With r2SCAN, we obtain for ZnHfTeO6 (P312) a bulk modulus B_0 of 136 GPa.
With r2SCAN, we obtain for thiospinel CuPt2S4 a net magnetic moment μ of 0.0 Bohr magnetons per atom.
Calculations on KCr3Ir2S8 (C2/m) with r2SCAN yield a calculated density of 5.26 g/cc, a decomposition energy (negative if stable) of 49 meV atom⁻¹ and an E_coh of 4.41 eV/atom.
With r²SCANh, we obtain for Ba7CuNb16O48 (Pm) a formation enthalpy of -3.0 eV/atom.
Calculations on PdTi2AsTe2 (R-3m) with r2SCAN (remark: the magnetic order is undecided) yield a maximum atomic magnetic moment μ_max of 0.22 Bohr magnetons, a magnetisation μ_0M of 0.00 T, an absolute value of the spin polarization at E_F of 0.00 % and a lowest energy among non-FM spin configurations, referenced to FM of -1 meV per magnetic atom.
With r2SCAN, we obtain for CsBiO3 (P63/mmc) a formation enthalpy of -1.1 eV/atom.
With r2SCAN, we obtain for V6MoTc2 (P-3m1) a modulus of rigidity of 71 GPa and an E of 195 GPa.
With r2SCAN, we obtain for SrIr4Zn8 (I4/mmm) a bulk modulus B_0 of 130 GPa.
With r2SCAN, we obtain for Ba3(O2)4 (P21/m) a bulk modulus B_0 of 36 GPa.
Calculations on Gd2Mn2O7 (Ima2) with r2SCAN yield a net magnetic moment μ of 0.0 Bohr magnetons per atom.
Calculations on La8AuGaAl6O24 (P-1) with r²SCANh yield a formation enthalpy of -3.3 eV/atom.
With r2SCAN, we obtain for Li2Pd2Se (Pn-3m) a bulk modulus B_0 of 63 GPa.
Calculations on TbNi2P (Pnma) with r2SCAN yield an average volume per atom of 14 Å³/atom.
Calculations on Ni12Ga4N3 (Im-3m) with r2SCAN yield an average volume per atom of 11 Å³/atom.
With r2SCAN, we obtain for Ni3S8 (R-3) a formation enthalpy of -0.3 eV/atom.
With PBEsol against the same mixture relaxed again, we obtain for NbPS (Immm) (compare: mixture) an energy above the competing phase assemblage at the GGA-PBEsol level of 38 meV atom⁻¹.
Calculations on Ge3Se4 (C2/m) with r2SCAN yield a bulk modulus B_0 of 51 GPa.
With PBE0, we obtain for cubic pyrochlore Y2Ge2O7 a net magnetic moment μ of 0.0 Bohr magnetons per atom.
With r²SCAN+rVV10, we obtain for CsAl6O2N5 (I-42m) a net magnetic moment μ of 0.0 Bohr magnetons per atom.
With r2SCAN, we obtain for Ba2Sc3Sn2O2 (I4/mmm) a modulus of rigidity of 25 GPa and an E of 66 GPa.
Calculations on Li2ZnGeSe4 (I-4) with r²SCAN+rVV10 yield a calculated density of 4.23 g/cc, a decomposition energy (negative if stable) of -20 meV atom⁻¹ and an E_coh of 3.37 eV/atom. Experimentally, Li2ZnGeSe4 (monoclinic, Pc) has a density of 4.193 g/cm³ (calculated from X-ray cell).
With HSEsol, we obtain for YAgBr4 (Cmmm) an average volume per atom of 31 Å³/atom.
Calculations on CsK3Mg4F12 (Cmcm) with HSE06 yield a computed minimum direct band gap of 8.71 eV.
With r2SCAN, we obtain for Sr4BiSe2I(1 0 0) surface (I4/mmm) an ionization potential of 3.7 eV.